DFT results

DFT-HSE06 predicts that oxygen vacancy near the Al2O3/GaN(0001) interface (1.7 Å into the amorphous Al2O3 from interface 2, the N face, (000-1), of GaN against Al2O3, at a site bonded to 3 Al) (remark: one site in one model; the defect moves or rebonds away from this site; a lower structure may be missing; this method missed its lab check) has a trap energy ET − EV for the +2/0 transition, with respect to the GaN valence band of 2.30 eV, a conduction band minimum of GaN minus the (+2/0) charge transition level of 0.91 eV, a (+2/0) charge transition level above the a-Al2O3 VBM of 3.56 eV and an E_CBM(a-Al2O3) − ε(+2/0) of 1.88 eV.